First-principles data

[HISS] HfPd9Ga2 (P4/mmm, No. 123), on the lattice of HfPd9Sn2: D(E) averaged from about 0.4 eV below to about 0.4 eV above EF = 0.353 states/eV per atom
[GGA-PBEsol] Sr2Fe2O5 (Pbcm), +1.6% uniaxial strain along [010], other dimensions held: D(E) averaged from about 0.4 eV below to about 0.4 eV above EF = 0.433 states/eV per atom, spin polarization around the Fermi energy = -37.57 %, maximum local spin moment = 3.427 μB, E_strain = 1.408 meV per atom, uniaxial normal stress (compression negative) = 2.236 GPa [experiment: unstrained Sr2Fe2O5 (Pnma): ordered moment 4.5 μB (for Fe, 77 K)]
[DFT-LDA] Nb2Co3Zn2 (R-3m, No. 166), spins ferromagnetic: D(E) averaged from about 0.4 eV below to about 0.4 eV above EF = 0.606 states/eV per atom, spin polarization around the Fermi energy = 8.53 %, maximum local spin moment = 0.576 μB
[r²SCAN] NbWTi2O8 (C222, No. 21): D(E) averaged from about 0.4 eV below to about 0.4 eV above EF = 0.442 states/eV per atom
[TASK] Sn3In6Te11Se (Cm, No. 8): D(E) averaged from about 0.4 eV below to about 0.4 eV above EF = 0.203 states/eV per atom
[r²SCAN+rVV10] ordered TiS1.2Te0.8 (P3m1, No. 156): D(E) averaged from about 0.4 eV below to about 0.4 eV above EF = 0.456 states/eV per atom
[GGA-PBEsol] TiVO4 (Pmc21): D(E) averaged from about 0.4 eV below to about 0.4 eV above EF = 0.424 states/eV per atom, spin polarization around the Fermi energy = 76.99 %, maximum local spin moment = 0.766 μB
[r²SCAN] Ru3Pt2PdNi6 (Pmm2, No. 25): D(E) averaged from about 0.4 eV below to about 0.4 eV above EF = 1.573 states/eV per atom
[HSE06+D3(BJ)] NbPt4Se8Te2 (P3m1, No. 156): D(E) averaged from about 0.4 eV below to about 0.4 eV above EF = 0.228 states/eV per atom
[r²SCAN] Zn2SnGeAs4 (Ama2): D(E) averaged from about 0.4 eV below to about 0.4 eV above EF = 0.099 states/eV per atom
[r²SCAN] ordered GaSb0.5P1.5 (P3m1, No. 156): D(E) averaged from about 0.4 eV below to about 0.4 eV above EF = 0.238 states/eV per atom
[DFT-LDA] Au2Sn3Pb (Pn-3m, No. 224) (remark: doubtful): D(E) averaged from about 0.4 eV below to about 0.4 eV above EF = 0.583 states/eV per atom
[r²SCAN-L] Be8HfSc3 (Fmmm, No. 69): D(E) averaged from about 0.4 eV below to about 0.4 eV above EF = 0.625 states/eV per atom
[BEEF-vdW] TaNb10 (C2/m, No. 12): D(E) averaged from about 0.4 eV below to about 0.4 eV above EF = 1.436 states/eV per atom
[r²SCAN+rVV10] Sn6Ge7Pb3 (Pm): D(E) averaged from about 0.4 eV below to about 0.4 eV above EF = 0.184 states/eV per atom
[r²SCAN] Au2Cu2SnBi (Cmmm, No. 65): D(E) averaged from about 0.4 eV below to about 0.4 eV above EF = 0.335 states/eV per atom